DFT results

## the gas-phase dissociative ionization e⁻ + Mo(O)EtCl → MoOCl + C2H5⁺ + 2 e⁻
ωB97M-V//ωB97X-D3(BJ) results
remark: not checked against measurements; a ground state's spin is unsure
thermodynamic energy threshold E_thr at 0 K: 10.66 eV

## Ru₂Si (No. 62), off-center O on Ru's site, the 4c Ru site whose nearest neighbor is Si at 2.44 Å
LAK + defect scattering theory results
remark: not checked against measurements; another form has nearly the same energy
Δρ_0,avg/c in the dilute limit: 55.7 μΩ cm per at.%

## amorphous SiO₂ surface carrying 4.1 × 10¹⁴ OH/cm², band of the antisymmetric Si-O stretch of O bonded to two Si (one mode per cell) at the reacting site after the step O-H* + SiHCl3 → O-SiHCl2* + HCl, 1.5 nm² cell
r²SCAN+rVV10 results
remark: one small patch, and a learned potential made the glass; the product may have lower forms
d_avg of the bonds involved in the stretching mode: 1.612 angstrom
Cartesian IFC between the bonded atoms in the bond direction: 27.6 eV/Å²

## pseudomorphic Ni on the (100) surface of fcc Co
r²SCAN+rVV10 results
pseudomorphic strain of the layer relative to its own face-centred cubic (100) plane (positive when stretched): 1.1 %

## amorphous ternary oxide containing indium and gallium in a mole ratio of 1 to 1, O atom (bonded to 2 In and 1 Ga; 3.32 Å from the defect) at interstitial H (charge -1; as H on metal; nearest metals In at 1.8 Å, Ga at 2.7 Å, In at 2.8 Å, Ga at 2.9 Å and Ga at 3.1 Å)
DFT (r2SCAN) results
remark: not checked against measurements; a learned potential made the glass; usually not the lowest form at this charge; without the cell's charged background, about 0.2 eV higher per unit of positive charge; with the core hole its sign may differ
O 1s BE shift (initial state only) vs. mean O BE of the defect-free film: -0.64 eV
O 1s binding energy shift without final-state effects, relative to the same atom in the absence of the defect: -0.02 eV

## (0001)-oriented SiC (4H polytype) with one OH bonded to each uppermost silicon atom, band of the rock of CH3 bonded to Si (mixed with the antisymmetric Si-C stretch of CH3 bonded to Si; the 3rd highest in wavenumber of 3 such; 2 modes per cell) at the reacting site after the step O-H* + SiMe3(NMe2) → O-SiMe3* + HNMe2, 1.0 nm² cell
rev-vdW-DF2 results
remark: an idealized termination; the product may have lower forms
intensity-weighted harmonic frequency ΣI_iω_i/ΣI_i: 655 cm-1

## In-Ga-Zn oxide (amorphous, 3:1:1 metal atomic ratio), In atom (bonded to 5 O; 3.63 Å from the defect) at an O vacancy holding two H (charge +2; as one H on metal and a hydroxyl; the missing O was bonded to 2 In and 2 Zn; nearest metals In at 2.0 Å, Zn at 2.2 Å, In at 2.4 Å, Zn at 2.7 Å and Zn at 3.1 Å)
LAK on r²SCAN geometries results
remark: such values missed their lab check, which had only other elements; a learned potential made the glass
C_Q(¹¹⁵In): -157 MHz

## single C adsorbate per surface cell on the (110) surface of CsCl-type RuSi, 96 Å² surface cell
r²SCAN + Boltzmann transport results
remark: this method missed its lab check on pure metals; a wider cell would probably scatter more
surface diffuseness 1 − p (0 = fully specular): 0.314
excess resistivity × film thickness per surface, thick-film limit, mean over current directions: 10.29 μΩ cm nm
dρ/d(1/t) per surface in the thick-film limit, J ∥ [001]: 8.39 μΩ cm nm
dρ/d(1/t) per surface in the thick-film limit, J ∥ [1-10]: 12.27 μΩ cm nm
diffuse scattering cross section per defect: 3.8 Å²
excess ρ·t over the clean surface for a normalized defect density of 1 nm⁻²: 1.25 μΩ cm nm

## the product complex of the gas-phase ligand exchange SiH2I2 + Al(CH3)3 → SiH2ICH3 + Al(CH3)2I, singlet
PBE0-D3(BJ)//ωB97X-D3(BJ) results
remark: not checked against measurements
H_rel (298 K, separated reactants as zero): -133.6 kJ mol⁻¹

## bare anatase TiO2(101), ordered monolayer of the carboxylic acid C5H10O2 (R-COOH → RCOO* + H*, R = butyl, H* on a surface anion)
optB88-vdW on rev-vdW-DF2 geometries results
remark: not checked against measurements; a small difference, which magnifies errors
incremental reaction energy per added molecule (2.58 → 3.45 nm⁻², negative if exothermic): -1.7 eV

## h-BN-like AlN with 33.3% Sc substitution on the cation sublattice, layers constrained to be planar, clamped to the wurtzite phase's (0001) plane at -2% biaxial strain, one quasi-random Al32Sc16N48 cell
DFT (LDA) results
remark: not checked against measurements
film energy relative to the wurtzite-type film: 325.5 meV per formula unit

## amorphous Si₃N₄ with surface densities of 4.3 NH₂ and 4.3 NH per nm², reaction N-[C3H7Cl2Si]* + MoCl5 → N-MoCl4* + [C3H7Cl2Si]Cl at a full inhibitor layer of trichloro(propyl)silane (bound by Si(nPr)Cl3 + H* → SiC3H7Cl2* + HCl; 2.6 per nm²), less one molecule per cell,, 1.16 nm² cell
rev-vdW-DF2//r²SCAN+rVV10 results
remark: not checked against measurements; from a constrained structure, not a true saddle; its edge-sharing tetrahedra may be unusually reactive; one patch of a glass that a learned potential made; the slab has a lower form
energy of the transition state with respect to the separated reactants: 1.78 eV
energy barrier with respect to the adsorbed state: 2.32 eV

## SiI₂N(C(CH₃)(NCH₃))(CH₃)* → SiIN(C(CH₃)(NCH₃))(CH₃)* + I* on the Ni/Si-terminated NiSi(111) surface
r²SCAN+rVV10//rev-vdW-DF2 results
remark: the same calculation in rev-vdW-DF2 missed its lab check
energy barrier for the surface reaction from the adsorbed initial state: 0.14 eV

## hydrogen-passivated germanium (001) 2×1 surface at +1.5% strain parallel to the surface, reaction H* + H* → H2(g) (recombinative desorption) at the two atoms of one dimer (Ge-H and Ge-H), 2.64 nm² cell
rev-vdW-DF2//r²SCAN+rVV10 results
remark: r2SCAN+rVV10 missed its lab check on barriers
energy barrier: 1.78 eV
E_a,rev (from adsorbed products): 0.86 eV

## e + CF₂Br → F + CFBr+ + 2e (dissociative ionization, gas phase)
CCSD(T)//ωB97X-D3(BJ) results
remark: not checked against measurements
thermodynamic energy threshold E_thr at 0 K: 13.80 eV

## unsupported (011) nanosheet comprising 16 cationic layers of orthorhombic Pca21-ZrO₂, polar axis c, bare, faces named by its polarization as cut
r²SCAN+rVV10 results
remark: not checked against measurements; the film left that phase as it relaxed, and what it became depends on the search
mean bond length in cation plane 13 from the P+ surface: 2.136 angstrom
mean bond length in cation plane 14 from the P+ surface: 2.123 angstrom
mean bond length in cation plane 15 from the P+ surface: 2.145 angstrom
mean bond length in cation plane 16 from the P+ surface: 2.118 angstrom

## amorphous InGaZnO4, In atom (bonded to 5 O and 1 H; to 5 O without the defect; 1.97 Å from the defect) at interstitial H (charge -1; as H on metal; nearest metals Ga at 1.8 Å, In at 2.0 Å, Ga at 2.9 Å, In at 2.9 Å and In at 3.0 Å)
DFT (r2SCAN) results
remark: such values missed their lab check, which had only other elements; a learned potential made the glass; usually not the lowest form at this charge
C_Q(¹¹⁵In): -223 MHz
quadrupolar asymmetry parameter η_Q: 0.43

## sinoite (Si₂N₂O), Si vacancy, charge +1, spin 1/2, about C1 symmetry, nucleus: Si with 1 O at 1.64 Å and 3 N at 1.70 to 1.72 Å, 1.64 Å from the atom with the most spin
r²SCAN on HSE06 geometries results
remark: the state is in doubt
N↑ − N↓ in the atom's Voronoi cell: -0.019 electrons

## CuAu-I ordered InGaAs2 (P-4m2), vacancy of In, an ordered alloy, in its lowest form at each charge
hybrid DFT (HSE06) results
remark: it may have changed its form; not checked against measurements
change in defect formation energy at -2% biaxial strain in the (001) plane for charge state 0: -668 meV

## wurtzite GaN with 25% Ca and 25% Ge on the cation sublattice, stress-free, one quasi-random Ga24Ca12Ge12N48 cell
DFT (r2SCAN) results
remark: not checked against measurements
static relative permittivity ε_r normal to c at constant strain: 11.88
low-frequency dielectric constant for E ∥ c, clamped cell: 12.21

## Nb(110) whose terrace holds 0.8 F atoms per nm², etch step *NbO + *F → NbOF(g) (the Nb is an adatom, and takes F from the terrace), 1.23 nm² cell
RPBE//r²SCAN+rVV10 results
remark: not checked against measurements; its electronic state is in doubt; the open-shell product is less sure
effective barrier including desorption, defined as the largest rise from any state to a later state: 3.71 eV

## 4 ML MoS₂ with layer sequence (AbA)(BcB)(AbA)(BaB), sites lettered from the bottom, anions in capitals
rev-vdW-DF2 with spin-orbit coupling results
remark: not checked against measurements
difference in mean electrostatic potential at the atomic sites (layer 2 minus layer 1, counted from the bottom): -51.2 mV
difference in mean electrostatic potential at the atomic sites (layer 3 minus layer 2, counted from the bottom): 59.9 mV
difference in mean electrostatic potential at the atomic sites (layer 4 minus layer 3, counted from the bottom): -8.9 mV

## gas-phase reaction Sn(SiMe3)4 → Sn(SiMe3)3 + SiMe3
a collision-limit estimate on ωB97M(2)//PBE0-D3(BJ) results
remark: not checked against measurements
maximum possible log10 k∞ at 200 °C, k∞ in s⁻¹: -10.9
maximum possible log10 k∞ at 300 °C, k∞ in s⁻¹: -5.3
maximum possible log10 k∞ at 400 °C, k∞ in s⁻¹: -1.4

## wurtzite ZnO (No. 186), interstitial N atom, charge +1, spin 1, about Cs symmetry, nucleus: Zn with 4 O at 1.91 to 2.11 Å, 2.81 Å from the atom with the most spin
hybrid DFT (HSE06) results
remark: the isotropic part lacks core polarization
⁶⁷Zn A-tensor principal value closest to zero: 1.64 MHz
intermediate-magnitude principal value of the ⁶⁷Zn hyperfine tensor: 1.88 MHz
principal component of A(⁶⁷Zn) with the largest absolute value: 4.90 MHz